Calculated properties

According to phonons alone in PBEsol, at 300 K, HfTa3C4 [Pm-3m] has an electron mean free path λ (300 K) of 5.9 nm.

At the phonons alone in r2SCAN, at 300 K level, Pd<sub>5</sub>Ag<sub>4</sub> [No. 139] shows an electron mean free path λ (300 K) of 32.9 nm and an electron-phonon resistivity ρ<sub>e</sub>-ph at T = 300 K of 3.86 micro-ohm cm.